Q: What does r2SCAN give for interstitial O in beta-Si3N4 in P63/m (charge 0, Cs symmetry, atom: the defect's O, with 1 N and 1 Si as neighbours)?
A: The ωE (stiffest axis, all other atoms clamped) is 642 cm⁻¹, the single-atom vibrational frequency along the axis of intermediate stiffness with all other atoms frozen is 492 cm⁻¹ and the Einstein-oscillator wavenumber ν̃_E for one atom vibrating along its axis of smallest force constant in an otherwise rigid lattice is 314 cm⁻¹.

Q: What does r2SCAN give for an interstitial O atom next to an interstitial O atom (O_i–O_i) in diamond cubic Si (charge 0, Cs symmetry, atom: the other of the defect's two O, with 2 Si as neighbours)?
A: The ωE (stiffest axis, all other atoms clamped) is 915 cm⁻¹, the single-atom vibrational frequency along the axis of intermediate stiffness with all other atoms frozen is 460 cm⁻¹ and the Einstein-oscillator wavenumber ν̃_E for one atom vibrating along its axis of smallest force constant in an otherwise rigid lattice is 183 cm⁻¹.

Q: What does r2SCAN give for substitutional F on the O site next to substitutional N on the O site (FO–NO) in ferroelectric orthorhombic HfO2 (charge +2, at a 3-fold site of O, C1 symmetry, atom: the defect's N, with 1 O and 3 Hf as neighbours)?
A: The ωE (stiffest axis, all other atoms clamped) is 698 cm⁻¹, the single-atom vibrational frequency along the axis of intermediate stiffness with all other atoms frozen is 516 cm⁻¹ and the Einstein-oscillator wavenumber ν̃_E for one atom vibrating along its axis of smallest force constant in an otherwise rigid lattice is 433 cm⁻¹.

Q: What does HSE06 at r2SCAN's lattice give for substitutional F on the O site next to substitutional Si on the Zr site (FO–SiZr) in monoclinic ZrO2 (charge -1, at a 4-fold site of O, C1 symmetry, atom: the defect's Si, with 3 O as neighbours)?
A: The ωE (stiffest axis, all other atoms clamped) is 446 cm⁻¹.